MnP-type PdGe, (001)-plane biaxial strain: -3.6%, cell clamped out of plane | WC | computed E$_{gap}$ 0.00 eV